Relaxed structures from a DFT study of Ni on In's site at the In core of the 90° Shockley partial in InP (F-43m)

They can include metastable forms and reference structures, such as a clean host or a free molecule. Learned potentials proposed many of the starting structures, and made any amorphous part.

The defect in the dipole's cell (In287NiP288, charge -1, net moment 2 μB), relaxed in r2SCAN:
576
Lattice="20.4103 -20.5032 0.021 22.9027 20.5032 -0.0398 0 0 16.707" pbc="T T T"
P 11.417 -10.662 0.023
In 21.095 -9.825 0.004
P 21.139 -7.263 0.002
P 28.305 -7.284 0.003
In 8.954 -6.351 0.016
In 23.55 -6.403 0.001
In 30.701 -6.444 0.024
P 30.78 -3.874 0.01
P 37.688 -3.938 0
P 8.864 -3.8 0.014
P 23.696 -3.84 -0.005
In 3.967 -2.966 0.006
In 18.928 -2.983 -0.005
In 1.115 0.43 0.003
In 8.243 0.533 0.025
P 36.879 2.938 -0.006
P 22.064 2.991 -0.012
In 17.346 3.905 -0.012
In 24.48 3.866 -0.013
P 10.247 6.155 -0.013
P 17.436 6.448 0.003
P 24.597 6.422 -0.006
P 31.883 6.364 0.04
In 19.824 7.282 -0.005
In 27.016 7.271 0.001
In 34.307 7.258 -0.006
P 12.627 9.735 -0.012
P 19.84 9.834 0.004
P 27.053 9.832 -0.005
In 15.014 10.591 0.032
In 22.233 10.696 -0.009
In 29.472 10.695 0.008
P 22.184 13.254 -0.014
P 29.443 13.257 -0.015
In 17.379 14.012 -0.003
In 24.588 14.111 -0.021
In 19.634 17.49 -0.031
P 3.537 -0.433 0.064
In 31.865 3.784 0.114
P 14.996 13.15 0.088
In 14.507 0.626 0.198
In 33.182 -3.094 0.289
P 33.93 -0.62 0.902
In 11.987 0.727 1.434
P 36.003 -0.631 1.744
P 11.28 3.182 1.84
P 12.755 -3.709 1.931
In 12.674 -6.284 2.031
P 30.05 -0.501 2.007
In 25.385 0.444 1.991
In 40.848 0.45 2.039
In 6.847 3.88 1.966
In 13.694 3.944 2.01
In 9.106 7.218 1.983
In 23.225 17.515 2.049
P 22.841 20.061 2.046
P 17.63 -17.504 2.089
In 20.047 -16.648 2.093
P 19.917 -14.093 2.093
P 27.099 -14.071 2.07
In 15.032 -13.261 2.099
In 22.33 -13.245 2.09
P 15.037 -10.682 2.094
P 22.289 -10.686 2.089
P 29.454 -10.724 2.073
In 31.853 -9.921 2.083
In 10.215 -9.753 2.117
In 17.467 -9.821 2.095
In 24.693 -9.83 2.088
P 31.843 -7.377 2.092
P 17.519 -7.255 2.098
P 24.722 -7.271 2.087
P 10.232 -7.168 2.102
In 19.946 -6.404 2.092
In 27.125 -6.435 2.085
P 27.228 -3.872 2.076
P 5.232 -3.799 2.104
P 20.1 -3.843 2.095
In 36.511 -3.146 2.103
In 22.524 -2.969 2.079
In 29.623 -3.046 2.095
In 7.656 -2.875 2.124
In 15.278 -2.917 2.054
P 15.884 -0.43 2.104
P 22.945 -0.427 2.056
In 4.805 0.443 2.121
In 18.259 0.428 2.099
P 4.449 2.99 2.055
P 18.489 2.985 2.073
P 25.705 2.992 2.062
In 35.545 3.725 2.081
In 28.159 3.826 2.073
In 20.882 3.853 2.08
P 35.508 6.322 2.07
P 21 6.411 2.085
P 28.242 6.395 2.082
P 13.828 6.478 2.076
In 30.675 7.246 2.132
In 16.226 7.256 2.089
In 23.399 7.281 2.085
P 16.239 9.804 2.115
P 23.436 9.842 2.083
P 30.706 9.827 2.096
In 18.627 10.658 2.092
In 25.846 10.706 2.082
P 18.582 13.213 2.095
P 25.816 13.268 2.072
In 20.968 14.086 2.076
In 28.233 14.145 2.076
P 20.837 16.643 2.058
In 34.221 -6.553 2.221
P 7.265 -0.338 2.22
P 33.033 2.885 2.252
P 34.165 -4.01 2.409
In 32.352 0.415 2.651
P 12.285 -0.369 3.814
In 28.829 0.427 4.039
In 37.085 0.428 3.993
In 11.637 -2.841 4.075
P 26.446 -0.442 4.13
P 39.563 -0.436 4.057
In 1.143 0.438 4.146
P 14.878 2.983 4.085
P 7.88 3.119 4.138
In 17.272 3.829 4.144
In 39.294 3.841 4.13
In 10.289 3.924 4.064
P 10.25 6.473 4.126
P 24.44 16.654 4.141
In 19.637 17.527 4.134
P 21.25 -17.513 4.174
In 23.664 -16.662 4.163
P 16.278 -14.102 4.181
P 23.515 -14.108 4.178
In 25.917 -13.262 4.163
In 18.703 -13.246 4.179
P 11.421 -10.673 4.196
P 18.679 -10.686 4.178
P 25.857 -10.706 4.175
In 28.261 -9.899 4.159
In 13.836 -9.76 4.173
In 21.096 -9.833 4.177
P 21.142 -7.273 4.175
P 28.251 -7.349 4.173
P 13.862 -7.176 4.151
In 30.66 -6.605 4.186
In 16.314 -6.359 4.182
In 23.548 -6.407 4.172
In 9.031 -6.217 4.19
P 30.641 -4.077 4.166
P 37.702 -3.904 4.205
P 16.433 -3.797 4.185
P 23.688 -3.848 4.166
P 9.063 -3.612 4.19
In 3.943 -2.979 4.18
In 18.899 -2.962 4.176
In 26.093 -2.992 4.162
P 3.547 -0.438 4.164
P 19.354 -0.43 4.226
In 14.686 0.415 4.176
In 21.784 0.436 4.173
P 29.354 2.948 4.185
P 22.079 2.989 4.161
P 36.851 2.973 4.15
In 24.496 3.856 4.154
P 17.398 6.388 4.176
P 24.614 6.42 4.165
P 31.879 6.355 4.244
In 19.791 7.246 4.171
In 34.31 7.243 4.165
In 12.641 7.277 4.165
In 27.031 7.285 4.167
P 12.637 9.822 4.175
P 19.824 9.804 4.176
P 27.08 9.854 4.165
In 15.043 10.606 4.211
In 22.218 10.678 4.17
In 29.501 10.742 4.175
P 22.174 13.237 4.163
P 29.511 13.323 4.158
In 17.39 14.041 4.189
In 24.576 14.099 4.157
In 31.848 3.775 4.334
P 15.025 13.149 4.265
In 8.35 0.605 4.377
In 32.926 -3.131 4.488
P 32.253 -0.638 5.128
In 10.833 0.596 5.651
P 30.174 -0.635 5.95
P 36.122 -0.501 6.139
In 40.823 0.436 6.146
In 29.584 -3.132 6.239
In 25.357 0.457 6.247
P 11.422 3.042 6.162
P 18.463 2.981 6.239
In 20.871 3.839 6.242
In 6.763 3.887 6.25
In 13.81 3.851 6.213
In 28.124 3.856 6.246
P 13.83 6.411 6.238
In 9.069 7.268 6.22
P 25.802 13.246 6.244
In 20.97 14.095 6.249
In 28.216 14.113 6.24
P 20.834 16.656 6.226
In 23.224 17.528 6.226
P 22.852 20.078 6.19
P 17.608 -17.514 6.26
In 20.033 -16.661 6.261
P 19.907 -14.103 6.27
P 27.081 -14.065 6.278
In 22.32 -13.255 6.267
In 15.075 -13.218 6.27
P 15.054 -10.651 6.258
P 22.281 -10.695 6.268
P 29.448 -10.685 6.265
In 31.851 -9.887 6.288
In 10.217 -9.755 6.281
In 17.484 -9.811 6.265
In 24.683 -9.836 6.259
P 17.532 -7.252 6.256
P 24.709 -7.279 6.264
P 31.843 -7.342 6.301
P 10.231 -7.168 6.275
In 27.114 -6.463 6.264
In 19.957 -6.403 6.262
In 12.67 -6.28 6.258
P 27.192 -3.905 6.262
P 5.201 -3.839 6.261
P 20.107 -3.847 6.254
P 12.737 -3.695 6.256
In 36.505 -3.05 6.277
In 22.53 -2.977 6.258
In 7.614 -2.911 6.261
In 15.246 -2.902 6.293
P 6.987 -0.428 6.311
P 22.951 -0.438 6.26
In 4.622 0.43 6.296
In 18.107 0.435 6.298
P 4.384 2.986 6.257
P 25.684 3.003 6.254
In 35.64 3.848 6.281
P 20.994 6.4 6.256
P 28.231 6.417 6.264
P 35.558 6.409 6.256
In 16.221 7.239 6.269
In 23.396 7.267 6.251
In 30.662 7.272 6.308
P 16.239 9.792 6.297
P 23.431 9.828 6.256
P 30.701 9.846 6.271
In 18.629 10.645 6.265
In 25.841 10.686 6.253
P 18.592 13.199 6.267
In 34.234 -6.535 6.368
P 15.646 -0.367 6.397
P 33.219 2.942 6.433
P 34.19 -3.989 6.487
In 33.842 0.464 6.823
P 10.569 -0.433 8.025
In 29.126 0.433 8.193
In 37.361 0.406 8.172
P 13.891 -7.218 8.325
In 16.335 -6.388 8.348
P 16.482 -3.835 8.34
P 23.696 -3.84 8.35
In 18.928 -2.981 8.347
In 26.105 -2.97 8.346
In 11.271 -2.894 8.258
P 39.748 -0.45 8.281
P 19.357 -0.447 8.337
P 26.642 -0.438 8.261
In 21.76 0.442 8.326
P 36.883 2.94 8.348
P 7.929 2.985 8.322
P 22.057 2.992 8.34
P 29.389 2.976 8.312
P 14.997 3.104 8.325
In 10.29 3.893 8.265
In 17.368 3.898 8.343
In 24.475 3.864 8.34
In 39.303 3.855 8.326
P 10.25 6.441 8.308
P 24.594 6.42 8.348
In 12.652 7.239 8.327
In 19.826 7.281 8.349
In 34.307 7.26 8.348
P 12.646 9.786 8.341
P 27.051 9.829 8.348
In 22.233 10.694 8.345
P 22.182 13.253 8.339
P 29.439 13.253 8.339
In 24.587 14.109 8.333
P 24.454 16.665 8.316
In 19.639 17.496 8.323
P 21.219 -17.519 8.359
In 23.62 -16.658 8.362
P 16.284 -14.088 8.363
P 23.512 -14.098 8.36
In 18.709 -13.238 8.363
In 25.899 -13.205 8.351
P 11.416 -10.659 8.376
P 18.679 -10.676 8.359
P 25.873 -10.654 8.353
In 13.843 -9.788 8.352
In 21.097 -9.826 8.359
In 28.28 -9.83 8.353
P 21.141 -7.264 8.357
P 28.303 -7.272 8.359
In 8.951 -6.357 8.369
In 23.552 -6.403 8.356
In 30.702 -6.439 8.378
P 30.781 -3.869 8.364
P 37.693 -3.93 8.354
P 8.851 -3.805 8.366
In 3.965 -2.972 8.359
P 3.53 -0.437 8.419
In 1.108 0.43 8.357
In 8.18 0.413 8.384
P 17.438 6.443 8.357
P 31.883 6.364 8.393
In 27.015 7.268 8.354
P 19.839 9.833 8.357
In 15.037 10.62 8.386
In 29.47 10.691 8.361
P 15.005 13.172 8.442
In 17.389 14.023 8.351
In 14.537 0.591 8.537
In 31.865 3.784 8.467
In 33.183 -3.091 8.643
P 33.931 -0.617 9.256
In 12.051 0.6 9.81
P 36.004 -0.628 10.097
P 12.751 -3.708 10.284
In 25.384 0.443 10.344
P 17.634 -17.503 10.448
P 27.082 -14.06 10.424
P 15.037 -10.681 10.446
P 22.291 -10.687 10.446
P 29.449 -10.689 10.438
In 31.858 -9.911 10.445
In 17.467 -9.82 10.448
P 31.844 -7.368 10.448
P 24.723 -7.271 10.444
In 19.946 -6.402 10.445
In 12.672 -6.284 10.384
P 27.229 -3.875 10.434
P 20.098 -3.841 10.448
In 22.523 -2.968 10.433
In 15.279 -2.921 10.409
P 30.05 -0.501 10.361
P 22.943 -0.426 10.41
In 40.85 0.451 10.396
P 4.393 2.979 10.425
P 11.421 3.038 10.354
P 18.49 2.986 10.441
P 25.703 2.992 10.414
In 35.547 3.725 10.434
In 28.157 3.826 10.426
In 6.761 3.896 10.391
In 13.781 3.935 10.393
In 20.883 3.853 10.438
P 35.508 6.323 10.423
P 20.999 6.411 10.441
P 28.241 6.394 10.436
P 13.836 6.472 10.436
In 9.07 7.268 10.4
In 16.237 7.257 10.447
In 23.398 7.28 10.439
P 23.434 9.84 10.437
In 18.63 10.659 10.448
In 25.844 10.702 10.436
P 18.584 13.214 10.449
P 25.811 13.263 10.426
In 20.969 14.087 10.431
In 28.227 14.135 10.431
P 20.838 16.644 10.413
In 23.226 17.516 10.405
P 22.843 20.062 10.405
In 20.052 -16.647 10.458
P 19.919 -14.093 10.45
In 15.033 -13.26 10.452
In 22.33 -13.246 10.453
In 10.215 -9.752 10.471
In 24.694 -9.829 10.451
P 17.517 -7.253 10.451
P 10.23 -7.167 10.458
In 27.127 -6.439 10.45
P 5.221 -3.81 10.46
In 36.513 -3.143 10.457
In 29.623 -3.046 10.45
In 7.647 -2.905 10.494
P 15.905 -0.437 10.461
In 4.784 0.435 10.484
In 18.275 0.428 10.457
In 30.674 7.246 10.486
P 16.242 9.805 10.47
P 30.705 9.827 10.45
In 34.223 -6.547 10.577
P 7.234 -0.372 10.602
P 33.033 2.885 10.605
P 34.165 -4.005 10.763
In 32.352 0.415 11.006
P 12.316 -0.404 12.204
In 37.084 0.428 12.348
In 11.64 -2.862 12.446
P 39.563 -0.436 12.412
In 28.829 0.427 12.393
P 21.255 -17.512 12.545
P 16.278 -14.101 12.535
P 23.519 -14.109 12.54
In 25.922 -13.265 12.545
In 18.703 -13.246 12.535
P 11.421 -10.674 12.549
P 18.679 -10.685 12.532
P 25.86 -10.71 12.536
In 13.836 -9.76 12.526
In 21.096 -9.833 12.532
P 28.254 -7.359 12.539
P 21.141 -7.272 12.528
P 13.861 -7.177 12.504
In 30.66 -6.608 12.546
In 16.313 -6.358 12.536
In 23.547 -6.406 12.528
In 9.031 -6.218 12.55
P 30.641 -4.079 12.522
P 16.432 -3.795 12.542
P 23.687 -3.848 12.52
In 3.943 -2.98 12.542
In 18.898 -2.961 12.53
In 26.092 -2.991 12.517
P 3.545 -0.439 12.535
P 26.445 -0.442 12.483
In 1.143 0.438 12.51
In 14.714 0.405 12.539
In 21.786 0.437 12.53
P 29.354 2.948 12.537
P 14.891 2.976 12.483
P 22.081 2.989 12.518
P 36.851 2.973 12.505
P 7.876 3.108 12.494
In 17.279 3.829 12.524
In 39.294 3.842 12.486
In 10.278 3.918 12.477
In 24.497 3.857 12.508
P 17.398 6.388 12.537
P 24.614 6.42 12.519
P 10.253 6.466 12.486
In 19.791 7.246 12.528
In 34.31 7.243 12.518
In 12.645 7.273 12.531
In 27.032 7.285 12.521
P 12.637 9.819 12.531
P 19.823 9.804 12.533
P 27.08 9.854 12.519
In 22.217 10.677 12.526
In 29.501 10.742 12.53
P 22.174 13.236 12.519
P 29.51 13.323 12.513
In 17.39 14.04 12.543
In 24.576 14.099 12.512
P 24.44 16.654 12.497
In 19.636 17.527 12.488
In 23.67 -16.663 12.561
In 28.267 -9.912 12.551
P 37.702 -3.905 12.559
P 9.063 -3.615 12.558
P 19.357 -0.43 12.588
P 31.878 6.355 12.598
In 15.042 10.605 12.566
P 15.024 13.148 12.619
In 8.374 0.594 12.723
In 31.848 3.775 12.687
In 32.926 -3.132 12.844
P 32.252 -0.64 13.482
In 10.863 0.651 13.998
P 30.173 -0.636 14.303
P 36.119 -0.504 14.492
In 40.82 0.434 14.503
P 22.849 20.076 14.549
P 17.607 -17.515 14.617
In 20.031 -16.661 14.623
P 19.907 -14.103 14.626
P 27.103 -14.083 14.637
In 22.323 -13.255 14.627
In 15.074 -13.218 14.623
P 15.053 -10.651 14.611
P 22.28 -10.694 14.623
P 29.462 -10.748 14.637
In 10.217 -9.757 14.635
In 17.482 -9.811 14.618
In 24.684 -9.839 14.619
P 17.53 -7.252 14.61
P 24.708 -7.281 14.618
P 10.232 -7.172 14.632
In 27.113 -6.464 14.622
In 19.955 -6.403 14.615
In 12.673 -6.288 14.617
P 27.192 -3.906 14.616
P 5.214 -3.826 14.619
P 20.106 -3.847 14.607
P 12.743 -3.708 14.621
In 29.583 -3.132 14.594
In 36.503 -3.054 14.631
In 22.528 -2.977 14.611
In 7.625 -2.879 14.634
P 22.952 -0.438 14.616
In 25.357 0.459 14.6
P 4.449 2.993 14.632
P 18.472 2.979 14.609
P 25.686 3.004 14.608
P 11.3 3.095 14.634
In 13.713 3.83 14.576
In 20.876 3.84 14.602
In 35.638 3.847 14.634
In 28.125 3.857 14.599
P 13.816 6.395 14.598
P 20.996 6.402 14.612
P 28.231 6.418 14.617
P 35.557 6.408 14.609
In 16.201 7.23 14.627
In 23.398 7.269 14.605
P 23.434 9.83 14.61
P 30.701 9.846 14.625
In 18.622 10.64 14.621
In 25.844 10.69 14.607
P 18.589 13.195 14.621
P 25.807 13.251 14.598
In 20.967 14.093 14.604
In 28.222 14.124 14.595
P 20.832 16.653 14.58
In 23.222 17.526 14.582
In 31.848 -9.903 14.652
P 31.842 -7.356 14.657
In 34.231 -6.544 14.724
In 15.246 -2.898 14.652
P 7.019 -0.392 14.692
In 4.645 0.436 14.655
In 18.104 0.434 14.662
In 6.861 3.866 14.679
In 9.12 7.181 14.659
In 30.662 7.273 14.661
P 16.232 9.784 14.652
P 34.188 -3.995 14.841
P 15.643 -0.362 14.775
P 33.217 2.941 14.786
In 33.841 0.463 15.177
P 10.591 -0.427 16.357
In 29.127 0.434 16.546
In 37.358 0.403 16.525
In 11.282 -2.877 16.616
P 39.742 -0.455 16.635
P 26.642 -0.436 16.614
Ni 10.391 3.877 16.58
P 21.235 -17.518 16.711
In 23.642 -16.662 16.715
P 16.282 -14.089 16.716
P 23.522 -14.101 16.713
In 18.706 -13.237 16.715
In 25.918 -13.219 16.705
P 18.677 -10.675 16.712
P 25.879 -10.663 16.706
In 13.844 -9.791 16.707
In 28.29 -9.846 16.703
P 13.894 -7.223 16.682
In 16.336 -6.389 16.703
P 16.484 -3.837 16.696
In 26.103 -2.967 16.697
P 19.358 -0.45 16.696
In 21.76 0.441 16.682
P 29.389 2.977 16.666
P 8.236 3.112 16.685
P 14.973 3.13 16.673
In 39.296 3.855 16.679
In 12.569 7.171 16.681
P 24.457 16.667 16.669
